Within r2SCAN+rVV10, an adsorbed W monomer on compressively strained Cu(110) (3%, biaxial) (remark: the adatom is metastable, as it's lower once it enters or rearranges the surface; the adatom is partly embedded, or the surface buckles under it) is found to have a shortest interatomic distance to Cu at the equilibrium adsorption site (lowest in energy) of 2.45 Å, a perpendicular height over the clean surface's highest atom, in the most favorable site of 0.70 Å, a Bader charge in the most favourable adsorption site of 0.43 e and a magnitude of the adatom's Hirshfeld magnetic moment (spin only) at the lowest-energy site of 1.99 μB.